Formula, Space group, Case, Functional, Remark, Result
GeTe, R3m, "polar rhombohedral structure, in uniaxial strain normal to (0001), lateral lattice held", r2SCAN, -, in-plane normal stress σ_[2-1-10] at σ_max (+ for tension) 1.71 GPa; in-plane normal stress σ ⊥ [2-1-10] at σ_max (+ for tension) 1.71 GPa; shortest Ge–Te bond length at peak stress among bonds present in the unstrained crystal 2.82 angstrom; largest separation of initially neighbouring germanium and tellurium atoms at the highest stress reached 3.66 angstrom
RuSi, Pm-3m, "rhenium diffusion via vacancies, Si-site substitutional–vacancy pair, vacancy also on the Si site", r2SCAN, not checked against measurements; may not be converged with the cell's size, impurity–vacancy binding energy (positive if attractive) 0.24 eV
H3PO4-induced splitting of Zr(OH)F2-OZr(OH)3 (ZrO2 model cluster) at its Zr–O bond under aqueous conditions, -, "microsolvated by 3 extra waters, 1 mol/L etchant, metal binds the entering ligand first", ωB97M-V/SMD//B3LYP-D4, "this method missed its lab check; the metal has fewer neighbors than in many solids, so may react far more easily than its film; the metal may hold too few waters; ωB97M-V's barriers on metals are below measured ones; forms with a further bridge, which can be much lower, were left out", "electronic part (gas phase) of the Gibbs activation barrier at 25 °C 97.7 kJ mol⁻¹; ΔΔG‡_solv (continuum model, 25 °C) -48.8 kJ mol⁻¹; zero-point energy contribution to the Gibbs free energy of activation at 25 °C -3.7 kJ mol⁻¹; thermal contribution to the activation enthalpy (excluding zero-point energy) at 25 °C -2.7 kJ mol⁻¹; entropy term (-TΔS) of the free energy barrier at 25 °C 6.3 kJ mol⁻¹"
N2O on Cl-precovered Ir(111) (7.8 Cl/nm²), -, surface cell area 1.03 nm², rev-vdW-DF2, "the search may have missed a lower arrangement of the layer; a rough estimate, and no saddle", "penetration barrier through the adlayer, relative to the gas-phase molecule 0.17 eV"
bare In0.5Ga0.5As(110) surface, -, "recoil ejection of In from the surface, kick 50° from the outward normal at a random open azimuth to the In atom with 3 In-As bonds to the surface, 0.71 Å below the highest atom, 1.46 nm² cell at 0 K, single trajectory after a 9.646 eV recoil", r2SCAN molecular dynamics, "may be off, as the trajectory didn't conserve energy well", restoring force on In at 164.8 fs 0.74 eV/Å; restoring force on In at 193.19 fs 1.12 eV/Å; restoring force on In at 228.95 fs 0.89 eV/Å; restoring force on In at 269.92 fs 0.29 eV/Å
PbZrO3, Pbam, "rhenium dopant on a lead site (Re_Pb), 4h site, CN = 8 (O), d_avg = 2.73 Å", r2SCAN, -, "Re–O nearest-neighbour bond length for charge -2 2.07 angstrom; distance of the Re atom from the lattice site, charge -2 1.48 angstrom; Re–O nearest-neighbour bond length for charge -3 2.14 angstrom; distance of the Re atom from the lattice site, charge -3 1.48 angstrom"
initially clean Si(100)-p(2×2) with buckled dimers after adsorption of 8.5 I atoms per nm², -, "reaction HI(g) → I(surface) + 1/2 H2(g), 1.18 nm² surface cell", HSE06//r2SCAN+rVV10, "r2SCAN+rVV10 missed its lab check on metals; a rebuilt layer, which a real surface needn't reach", mean ΔE_rxn from zero up to this coverage -1.11 eV
Ti(N(CH3)2)2Cl2 adsorbed on Si-terminated C54-TiSi2(111) precovered with 5.1 I per nm², -, 1.36 nm² cell, rev-vdW-DF2, -, "Bader charge on the adsorbate (net) -0.05 e; work function change upon adsorption, ΔΦ -0.21 eV; highest harmonic vibrational frequency of the adsorbate 3033 cm⁻¹"
RuF5* → RuF4* + F* step on Al-terminated RuAl(100) at a CH3 precoverage of 5.6 nm⁻², -, surface cell area 1.07 nm², rev-vdW-DF2, "this method missed its lab check on clean surfaces' barriers; the layer rearranges into a higher form than its reference, and a lower one may exist", "activation barrier relative to the adsorbed reactant 0.57 eV; reverse barrier height, Eb,rev, from products at infinite separation on the surface 2.18 eV; TS energy shift, covered minus clean surface, gas-referenced 1.49 eV"
amorphous Ga-Zn oxide (Ga:Zn = 2:1), -, "O atom (bonded to 2 Ga and 2 Zn at 1.83 to 2.22 Å), defect-free, quenched sample 3", r2SCAN, "such values missed their lab check; a learned potential made the glass; the sign means little, as η is near 1", nuclear quadrupole coupling constant C_Q of ¹⁷O 2.71 MHz; ηQ 1
Cl_ad on free-standing ML BiOCl, -, -, HSE06, not checked against measurements, E^f[D^0] with Cl2(g) as the reservoir 1.09 eV
shorted metal-ferroelectric-metal structure of Pca2_1 Hf0.5Zr0.5O2(001) with W(110) as top and bottom electrodes, -, "8 cation planes thick, ordered alloy, bcc W strained to fit the film, abrupt single-domain model, polarization relative to cubic fluorite, Pt replacing the metal in the top electrode's first plane, P pointing toward the top interface", r2SCAN+rVV10, not checked against measurements; an electrode reconstructed, "out-of-plane zero-field polarization of the structure at the film center, relative to cubic fluorite 67.3 μC cm⁻²; electric displacement at the centre of the film 71.0 μC cm⁻²; out-of-plane strain at the film center relative to bulk with the same in-plane lattice parameters -0.8 %"